{"formula": "uncoated rutile-phase GeO2(110)", "case": "ordered monolayer of the phosphonic acid C18H39O3P (R-PO(OH)2 → RPO3H* + H*, R = octadecyl, H* on a surface anion), 1-molecule cell, 2.8 molecules/nm²", "xc": "BEEF-vdW on rev-vdW-DF2 geometries", "remark": "this kind of calculation missed its lab check; sensitive to the slab's thickness; such changes were mostly too negative", "change in work function on coating (the step in the vacuum level, with no band bending) [eV]": -2.33}
{"formula": "bare Al(111) surface", "case": "ordered monolayer of the phosphonic acid C8H19O3P (R-PO(OH)2 → RPO3H* + ½ H2, R = octyl), 1-molecule cell, 3.63 molecules/nm²", "xc": "optB88-vdW on rev-vdW-DF2 geometries", "remark": "this kind of calculation missed its lab check; such changes were mostly too negative; noisy by about 0.05 eV; a thicker slab binds a little more weakly", "change in work function on coating [eV]": -1.68}
{"formula": "4H-SiC(0001), with one OH on each top Si atom", "case": "ordered monolayer of the silanetriol C2H8O3Si (O-H* + R-Si(OH)3 → O-Si(OH)2R* + H2O, R = ethyl), 4.88 molecules per nm², 2 per cell", "xc": "optB88-vdW on rev-vdW-DF2 geometries", "remark": "this kind of calculation missed its lab check; on the hexagonally stacked one of this polytype's two terraces; such changes were mostly too negative; the silanes aren't cross-linked; the uncoated slab has two close forms, which differ in work function", "change in work function on coating (the step in the vacuum level, with no band bending) [eV]": -0.17}
{"formula": "hydroxylated m-HfO2(-111) (terminal OH: 2.3 per nm², bridging OH: 2.3 per nm²)", "case": "ordered monolayer of the silanetriol C12H28O3Si (O-H* + R-Si(OH)3 → O-Si(OH)2R* + H2O, R = dodecyl), 2-molecule cell, 4.58 molecules/nm²", "xc": "BEEF-vdW on rev-vdW-DF2 geometries", "remark": "this kind of calculation missed its lab check; such changes were mostly too negative; the silanes aren't cross-linked", "change in work function on coating (the step in the vacuum level, with no band bending) [eV]": -0.03}